Computed values

| compound | space group | case | theory | remark | result |
|---|---|---|---|---|---|
| Gd2S3-type Y2O3 | Pnma | Mn on Y's site, site 4c at 0.26 0.25 0.95, in the growth that favours it most | r²SCAN with HSE06 band edges | further charges may be stable | defect formation energy at mid-gap 1.68 eV |
| ML bismuth selenide contacted by titanium disulfide | - | - | r²SCAN+rVV10 with HSE06 band edges | this method failed a lab check: a barrier's change between two contacts, against spectra | Schottky barrier Φn 0.269 eV |
| tetragonal BaCa2Cu | P4/mmm, no. 123 | - | r2SCAN | - | Drude plasma energy ħΩ_p 2.71 eV; Fermi-surface rms average of vF 4.67 ×10⁵ m/s; ρλ 37.4 ×10⁻¹⁶ Ω m²; minimum plasma energy ħω_p 0.84 eV; plasma frequency along the direction where it is highest 3.26 eV; best-axis ρλ 26.7 ×10⁻¹⁶ Ω m² |
| monoclinic ordered Zr0.5Ti0.5O2 | P2/c, no. 13 | interstitial Ti, in the growth that favours it most | r²SCAN with HSE06 band edges | further charges may be stable | defect formation energy at mid-gap -1.68 eV |
| tetragonal HfNiIr2 | P4/mmm, no. 123 | - | r2SCAN | - | Vzz at the Ir nucleus 12.9 ×10²¹ V/m²; Ir quadrupolar asymmetry parameter ηQ 0.15; magnitude of the Ir quadrupole coupling constant 254 MHz; highest zero-field quadrupole resonance frequency of the Ir nuclei 127 MHz |
| delafossite CuAlO2 | R-3m | Cu on Al's site, in the growth that favours it most | r²SCAN with HSE06 band edges | - | defect formation energy at mid-gap 0.09 eV |
| monoclinic Ba2LaIrO6 | C2/m, no. 12 | - | r2SCAN | - | spin-wave exchange stiffness D 441 meV Å²; A_exch 2.2 pJ/m |
| triclinic AcPd4H6 | P1, no. 1 | - | r2SCAN | - | position of the lowest plasmon resonance 21.16 eV; spectral extent of optical hyperbolicity 0.07 eV |